Task: estimate the DFT (r2SCAN) result for CaLaSn4 (Cmcm).
Answer: ρλ along the worst axis 36.9 ×10⁻¹⁶ Ω m²

Task: estimate the DFT (r2SCAN) result for tetragonal Sc3Ru2Pd (P4/mmm).
Answer: per-atom electron population of the occupied Sc(3d) states 1.8, centre of gravity of the occupied Sc 3d states with respect to the Fermi energy -1.96 eV, per-atom electron population of the occupied Ru(4d) states 7.6, centre of gravity of the occupied Ru 4d states with respect to the Fermi energy -1.78 eV, per-atom electron population of the occupied Pd(4d) states 9.3 and centre of gravity of the occupied Pd 4d states with respect to the Fermi energy -3.48 eV